According to optB88-vdW//rev-vdW-DF2, CH3 on Ru(10-15) with 1.2 dmpd nm⁻² preadsorbed (1.69 nm² cell, dmpd: 2,4-dimethylpentadienyl) (remark: the same calculation in rev-vdW-DF2 missed its lab check on clean surfaces) has an E_ad (negative = bound) of -2.50 eV. According to r2SCAN meta-GGA, V (vanadium) (Im-3m) (under uniaxial tension along [100], all other stress components relaxed) (remark: past the first instability in r2SCAN) has an elastic strain energy per atom under a tensile strain of 20% of 183.7 meV atom⁻¹. At the transition-state theory on HSE06-D3(BJ)//r²SCAN+rVV10 level, the etch step (*O)2SiF2 + HCl(g) → (*O)SiClF2 + *OH (HCl breaking the Si-O back bond; once the site has reacted with 1 HF) on α-cristobalite SiO2(101) with 4.9 × 10¹⁴ NH2 cm⁻² (supercell cross-section 1.63 nm²) (remark: r2SCAN+rVV10 missed its lab check on barriers; the surface is metastable, as it has a lower form) shows a decadic logarithm of the barrier-crossing frequency per vacant site in s⁻¹ from the gas at 1 Torr and 250 °C of -7.9 and a decadic logarithm of the barrier-crossing frequency per vacant site in s⁻¹ from the gas at 1 Torr and 600 °C of -3.9. According to LAK on r²SCAN geometries, a Zn atom (bonded to 4 O; 2.60 Å from the defect) at interstitial H (charge -1; as a hydroxyl; nearest metals Zn at 2.4 Å, Ga at 2.6 Å, Zn at 2.6 Å, Ga at 2.6 Å and Zn at 3.0 Å) in a-Ga-Zn-O (cation ratio Ga:Zn = 1:2) (remark: such values missed their lab check; a learned potential made the glass; metals trap two of the electrons, and in HSE06 such forms are almost never as stable as charge +1; the sign means little, as η is near 1) has a ⁶⁷Zn quadrupolar coupling constant C_Q of -10.3 MHz. According to PBEsol on HSE06 geometries, Os_{Zr} in m-zirconia (charge -3, spin 1/2, about C1 symmetry, nucleus: Os with 4 O at 1.97 to 2.09 Å and 1 Zr at 2.64 Å, part of the defect and with the most spin) (remark: transition-metal guests' couplings missed their lab check; this charge is never the stable one; much of the isotropic part may be the PAW potential's error; the PAW potential made test molecules' isotropic parts too large; the orbital term is left out, and may be large; the isotropic part lacks core polarization) has an isotropic part of the ¹⁸⁹Os hyperfine tensor of -169 MHz. According to HSE06 hybrid DFT, a V_O–F complex near the m-HfO2(001)/a-SiO2 interface (z = 0.7 Å into m-HfO2, with z = 0 at interface 1) (remark: one site in one model; not checked against measurements) has a binding energy of F relative to a free F atom (positive if bound), charge state +1 before and after binding of 6.77 eV, a binding energy (positive if bound) relative to a free F atom (Fermi level at the VBM of monoclinic HfO2) of 2.86 eV and a binding energy (positive if bound) relative to a free F atom (Fermi level at mid-gap of monoclinic HfO2) of 5.70 eV. At the r2SCAN meta-GGA level, Zn_W in a-W4N (average over sites) (remark: a learned potential made the glass) shows a Bader charge on the Zn atom of -0.04 e, a volume of the Bader basin of Zn of 12.7 Å³, a magnetic moment of Zn of 0 Bohr magnetons and a distance from Zn to its nearest neighbor of 2.40 Å. At the LAK on r²SCAN geometries level, an In atom (bonded to 4 O; 2.95 Å from the defect) at interstitial H (charge -1; as H on metal; nearest metals In at 1.9 Å, In at 2.2 Å, Ga at 2.8 Å, Zn at 2.9 Å and In at 2.9 Å) in amorphous mixed oxide of indium, gallium and zinc in the atomic proportions 3:1:1 (remark: such values missed their lab check, which had only other elements; a learned potential made the glass; usually not the lowest form at this charge) shows a C_Q(¹¹⁵In) of 202 MHz.